We ran DFT (r2SCAN) on ScMg2Co in #99 and found that its avg. Bader charge (Sc) is 1.28 e, its avg. Bader charge (Mg) is 0.55 e and its avg. Bader charge (Co) is -2.38 e.

When ScCu3Ge2 in #12 is calculated with DFT (r2SCAN), the avg. Bader charge (Sc) is 1.57 e, the avg. Bader charge (Cu) is -0.15 e and the avg. Bader charge (Ge) is -0.57 e.